{"formula": "CaAl2O4", "sg": "P21", "xc": "derived from the RPA on the volume (on r2SCAN's orbitals)", "density (RPA) [g/cm^3]": 2.916, "measured": "CaAl2O4 (orthorhombic): density 2.98 g/cm³ (single crystal)"}
{"formula": "Al4GeO8", "sg": "C2/m", "xc": "derived from the RPA on the volume (on r2SCAN's orbitals)", "density (RPA) [g/cm^3]": 3.953, "measured": "Al4GeO8 (phase not stated): density 3.63 g/cm³"}
{"formula": "ordered Ta0.5Nb0.5C", "sg": "R-3m, No. 166", "xc": "derived from the RPA on the volume (on r2SCAN's orbitals)", "density (RPA) [g/cm^3]": 11.16}
{"formula": "silver aluminum tin telluride (AgAlSnTe4)", "sg": "I-4, No. 82", "xc": "derived from the RPA on the volume (on r2SCAN's orbitals)", "density (RPA) [g/cm^3]": 5.51}
{"formula": "Na2MgSiO4", "sg": "Pc", "xc": "derived from the RPA on the volume (on PBEsol's orbitals)", "density (RPA) [g/cm^3]": 2.653}
{"formula": "thortveitite-type In2Ge2O7", "sg": "C2/m", "xc": "derived from the RPA on the volume (on r2SCAN's orbitals)", "density (RPA) [g/cm^3]": 5.71}
{"formula": "suolunite (Ca2Si2O5(OH)2·H2O)", "sg": "Fdd2, No. 43", "xc": "derived from the RPA on the volume (on r2SCAN's orbitals)", "density (RPA) [g/cm^3]": 2.692, "measured": "density 2.683 g/cm³ (suolunite)"}
{"formula": "Ca3Ga(BO3)3", "sg": "R-3, No. 148", "xc": "derived from the RPA on the volume (on r2SCAN's orbitals)", "density (RPA) [g/cm^3]": 3.62}
{"formula": "Mg5Si2O8F2", "sg": "P21/c", "xc": "derived from the RPA on the volume (on r2SCAN's orbitals)", "density (RPA) [g/cm^3]": 3.204, "measured": "density 3.18 g/cm³ (chondrodite, X-ray density)"}
{"formula": "niobium nickel hydride (NbNiH3)", "sg": "Cmcm, No. 63", "xc": "derived from the RPA on the volume (on r2SCAN's orbitals)", "density (RPA) [g/cm^3]": 7.14}
{"formula": "ScHfSi2", "sg": "P21/m", "xc": "derived from the RPA on the volume (on r2SCAN's orbitals)", "density (RPA) [g/cm^3]": 6.71}
{"formula": "alpha-ScO(OH)", "sg": "Pnma, No. 62", "xc": "derived from the RPA on the volume (on r2SCAN's orbitals)", "density (RPA) [g/cm^3]": 3.256, "measured": "ScO(OH) (orthorhombic, Cmcm): density 3020 kg/m³, or 3.02 g/cm³"}